PdAgO2 in Pmmm, +2% biaxial strain in the (001) plane; LAK; mean density of states in a window of roughly ±0.2 eV centred on E_F 0.399 states/eV per atom; average band velocity magnitude at E_F 3.319 10⁵ m/s; energy difference ΔE with respect to the unstrained lattice 5.005 meV atom⁻¹; direction-averaged in-plane stress σ_ip (positive for tension) 3.050 GPa
Mg₆SeTe₅ in R3; BEEF-vdW; calculated E_g^dir 2.300 eV